DFT results

A 2D sheet of zirconium tin selenide ZrSn₃Se₈ was studied in revPBE, where its CBM depth below vacuum equals 5.89 eV.
Within r2SCAN, a (0001)-oriented surface of molybdenum aluminum silicide MoAlSi (P3₂12) (6.6 Å thick film) is found to have a work function φ of 4.14 eV.
Within r2SCAN, a (110)-oriented slab of Ru-Ni-Al compound RuNiAl₂ (approximately 10 Å thick) is found to have a work function φ of 4.86 eV.
Within PBEsol+D3, a (11-20)-oriented surface of cesium lutetium sulfide CsLuS₂ (P6₃/mmc) (3.9 Å thick film) (remark: doubtful: it includes the strain energy of another functional's geometry) is found to have a surface energy γ of 0.60 J/m2.
A (100)-oriented surface of cobalt nickel silicide CoNi₂Si₆ (I4/mmm) (7.6 Å thick film) was studied in r2SCAN (remark: doubtful: it includes the strain energy of another functional's geometry), where its surface energy γ equals 1.61 J/m2.
the tantalum niobium phosphide TaNbP₂ (Pmm2) was studied in PBEsol, where its Hill shear modulus equals 120.9 GPa and its aggregate Young's modulus Y (VRH) equals 304.4 GPa.
Within PBEsol, a (100)-oriented surface of hafnium nickel gallium arsenide HfNi₂GaAs (I4mm) (7.6 Å thick film) is found to have a work function φ of 4.04 eV.
Within PBE, the P(Se) defect in a sheet of WSeTe (on 1 of 12 sublattice sites) is found to have a net magnetic moment of the simulation cell (spin only) of 1 Bohr magnetons and a largest single-site spin moment (m_max) of 0.141 Bohr magnetons.
Within HSE06@PBE, In₂PBr (Pmn2₁) is found to have a calculated VBM–CBM gap of 1.43 eV.
The Hᵢ (q = 0) defect in iridium zinc aluminum boride Ir₄ZnAlB₄ (C2/m) (30-atom host supercell) was studied in PBEsol, where its max. displacement of host atoms equals 0.175 angstrom.
Within PBE, ScIn₂Al₂GaN₆ (Cm) is found to have a longitudinal sound velocity vl (polycrystalline) of 6.924 km s⁻¹, a transverse acoustic velocity vT in polycrystalline form of 3.670 km s⁻¹ and a Debye temperature from elastic constants of 517.2 K.
GeSb2Se2Te2 (R3m) was studied in LDA, where its calculated largest spacing between adjacent energy levels near the Fermi level equals 0.220 eV and its calculated occupied-unoccupied gap equals 0.220 eV.